DFT results

crystal; symmetry; system; lab value; functional; remark; electron band mass [m0]
HfGeO₄ (hafnium germanate); No. 65; -; -; DFT (r2SCAN); -; 0.34
ordered Mg₀.₅Zn₀.₅Se; No. 8; +2.4% uniaxial deformation along [001]; -; GLLB-SC; -; 0.18
YNbO₄ (yttrium orthoniobate); No. 4; +2.25% strain along the [001] axis, no transverse cell relaxation; -; DFT (r2SCAN); -; 1.93
ordered Ba₀.₅Sr₀.₅Hf₀.₅Ti₀.₅O₃; No. 25; -; -; PW91; -; 0.65
orthorhombic perovskite calcium hafnium oxide; -; -; -; DFT (PBE); -; 0.82
RbTaO₃ (rubidium tantalate); No. 38; -; -; DFT (LDA); -; 0.40
ordered InGa₀.₅Al₀.₅O₃; No. 146; +2.4% uniaxial deformation along [11̄00]; -; DFT (PBE); -; 0.21
YHF₂; No. 123; -; -; DFT (PBE); -; 1.87
Pb2FeNbO6; Pmm2; -; -; DFT (PBE); doubtful; 1.32
ordered W₀.₇₅Mo₀.₂₅S₁.₇₅Te₀.₂₅; -; ultrathin sheet, -2.4% in-plane biaxial strain; -; GFN1-xTB (tight binding); -; 1.13
alpha-quartz-type carbon dioxide; -; -; -; GLLB-SC; -; 1.31
ScInCs₂H₆; No. 225; -; -; DFT (r2SCAN); doubtful; 0.85
ordered InSe₀.₂₅S₀.₇₅; No. 1; -1.5% biaxial strain parallel to (001); -; r2SCAN+D4; -; 0.30
SrC₂N₂Se₂; No. 15; in the SrC₂N₂S₂ lattice; -; DFT (PBEsol); -; 1.33
rhombohedral barium titanium oxide; -; +1.6% biaxial strain parallel to (101̄0); BaTiO3 (P4mm): electron mass = 6.5 m_e (n-type); SCAN; -; 1.11
As₂O₃ (diarsenic trioxide); No. 164; -; -; DFT (r2SCAN); -; 0.32
ordered Cd₀.₅Zn₀.₅Te; No. 115; -1% biaxial strain parallel to (001); -; revTPSS; -; 0.09
Pb2SnI6; P3m1; -; -; DFT (LDA); -; 0.32
HfZr4O10; R-3m; at 5 GPa; -; r2SCAN+D3(BJ)-ATM; -; 0.91
delafossite CuRhO2; R-3m; -; -; optB88-vdW; -; 0.55
ordered Si₀.₃Ge₀.₇; No. 160; -; -; rev-vdW-DF2; -; 0.03
CaH₄ZnO₄; -; ultrathin sheet, +1% in-plane biaxial strain; -; rev-vdW-DF2; -; 0.47
trigonal Se; P3221; -; -; r2SCAN+rVV10; -; 0.21
AlGaScN₃; No. 107; -1% biaxial strain parallel to (001); -; DFT (LDA); doubtful; 0.21